Calculated properties

Q: What does HSE give for a nitrogen atom occupying an oxygen lattice site complexed with a magnesium atom occupying an indium lattice site in bixbyite indium oxide in #206 (charge +2, spin 1, on the In site with 6 O at a mean 2.19 Å, about C1 symmetry, nucleus: O with 1 N at 1.26 Å and 1 Mg at 2.16 Å, 1.26 Å from the atom with the most spin)?
A: The p contribution to the site's PAW-sphere spin magnetisation is 0.446 electrons.

Task: estimate the r²SCAN+rVV10 result for the etch step Cl2(g) → Cl (held as an anion, near the surface but with no covalent bond to it) + Cl (on the site's neighbour Si and the site's own Si), with the surface's Si-Si (the named bond) parted (the first reaction of Cl2 near the Si-Si back bond of (*Ge)(*Si)SiCl2; once the site has reacted with 1 Cl2; Ge in place of one of the site's Si neighbours) on (2×1) Si(100) with one chlorine atom chemisorbed on each atom of the surface dimers (1.18 nm² slab model) (remark: includes the strain of a crowded layer; so low a frequency is only rough).
Answer: TS imaginary frequency (lower bound) 110 cm⁻¹

Q: What does r²SCAN molecular dynamics give for the recoil ejection of Cl from the surface of clean Ge(100)-p(2×2) buckled-dimer surface after addition of 3.1 HCl per nm² (topmost Cl, bonded to 1 surface Ge atom, initial velocity along the outward normal, 1.28 nm² supercell, T = 0 K) (remark: this method missed its lab check on differences between elements' cohesive energies; from the kinematics of one elastic head-on hit from behind, so not a sputtering threshold)?
A: The binary-collision lower limit on the He ion energy needed for the threshold recoil is 10.9 eV, the binary-collision lower limit on the Ne ion energy needed for the threshold recoil is 4.28 eV, the binary-collision lower limit on the Ar ion energy needed for the threshold recoil is 3.97 eV, the binary-collision lower limit on the Kr ion energy needed for the threshold recoil is 4.74 eV, the binary-collision lower limit on the Xe ion energy needed for the threshold recoil is 5.91 eV and the critical electron-beam energy for recoil ejection is 60.4 keV.

Task: estimate the HSE06+D3(BJ)//r²SCAN+rVV10 result for a lone sodium adatom on a hexagonal BN monolayer (remark: the same calculation in r2SCAN+rVV10 missed its lab check on metal adatoms).
Answer: Ead, free-atom reference (negative for exothermic adsorption) -0.313 eV

Q: What does binary-encounter-Bethe (BEB) theory on Hartree-Fock orbitals with an ωB97M-V threshold give for gaseous SiHClBr (name: bromochlorosilyl radical) (remark: this method missed its lab check)?
A: The maximum total electron-impact ionization cross section is 10.4 Å².

Q: What does transition-state theory with Eckart tunneling on r²SCAN-D4//ωB97X-D3(BJ) give for the gas-phase protolysis Ta((CH3)3CN)(N(CH3)2)3 + (CH3)3CNH2 → Ta((CH3)3CNH)((CH3)3CN)(N(CH3)2)2 + HN(CH3)2 (remark: the same calculation in ωB97M-V missed its lab check on rates)?
A: The common logarithm of the high-pressure limiting rate coefficient in cm³ molecule⁻¹ s⁻¹ at 100 °C is -17.4, the common logarithm of the high-pressure limiting rate coefficient in cm³ molecule⁻¹ s⁻¹ at 200 °C is -17.2, the common logarithm of the high-pressure limiting rate coefficient in cm³ molecule⁻¹ s⁻¹ at 300 °C is -17.0 and the common logarithm of the high-pressure limiting rate coefficient in cm³ molecule⁻¹ s⁻¹ at 400 °C is -16.8.

Task: estimate the LAK on r²SCAN geometries result for an O atom (bonded to 1 In and 3 Zn; 3.17 Å from the defect) at interstitial H (charge +1; as a hydroxyl; nearest metals Ga at 2.4 Å, Zn at 2.6 Å, Zn at 2.6 Å, Ga at 2.8 Å and Zn at 3.1 Å) in amorphous mixed oxide of indium, gallium and zinc in the atomic proportions 1:3:6 (remark: such values missed their lab check; a learned potential made the glass; the sign means little, as η is near 1).
Answer: NQCC C_Q for ¹⁷O 1.53 MHz

Task: estimate the transition-state theory on r²SCAN+rVV10 result for V/Cu(110) (single adatom) (remark: this method missed its lab check on barriers; the adatom is metastable, as it's lower once it enters or rearranges the surface; the prefactor is assumed, and may be tenfold off).
Answer: surface exchange rate per path for the adatom at 25 °C 2e+08 s⁻¹, surface exchange rate per path for the adatom at 100 °C 1.3e+09 s⁻¹, surface exchange rate per path for the adatom at 250 °C 1.1e+10 s⁻¹ and surface exchange rate per path for the adatom at 400 °C 3.7e+10 s⁻¹

Task: estimate the rev-vdW-DF2 result for gaseous Al(acac)3 (from the crystal with space group P21/c, 12 formula units per primitive cell).
Answer: total dipole moment 0.01 D and Al-O bond length (avg.) 1.895 Å

Task: estimate the r²SCAN ΔSCF result for a Ga atom (neighbours O at 1.75, 1.76 and 1.79 Å; nearest metal Ga at 2.95 Å; 2.86 Å from the defect) at an O vacancy (charge +2; the missing O was bonded to 2 Ga and 1 Zn; nearest metals Zn at 2.0 Å, Ga at 2.2 Å, Ga at 2.9 Å, Zn at 3.3 Å and Ga at 3.5 Å) in amorphous Ga-Zn-O with Ga:Zn = 1:1 (remark: not checked against measurements; a learned potential made the glass; without the cell's charged background, about 0.2 eV higher per unit of positive charge).
Answer: core-electron binding energy shift ΔCEBE of Ga 2p from the Ga mean in the defect-free film 1.14 eV

Q: What does r²SCAN+rVV10//rev-vdW-DF2 give for SiHCl₃* → SiCl₃* + H* on C-precovered, Si-terminated Mo₃Si(110) (8.9 C/nm²) (lateral cell area: 1.35 nm²) (remark: the same calculation in rev-vdW-DF2 missed its lab check on clean surfaces' barriers; the surface itself rearranges; may include a further rebuilding of the surface)?
A: The transition-state energy relative to the adsorbed reactant is 0.69 eV.

Q: What does r²SCAN+rVV10 give for a supported Pt_4 cluster on bare TiC(100) (minimum-energy piled-up or vertical arrangement)?
A: The min. d(Pt–Pt), intracluster is 2.56 Å, the shortest interatomic distance to C in the surface is 1.93 Å, the Bader net charge on the supported cluster (positive = electron-deficient) is -1.24 e, the net Hirshfeld spin moment of the cluster is 0.0 Bohr magnetons and the adhesion energy of the cluster to the support, without cluster relaxation energy (positive = attractive) is 11.01 eV.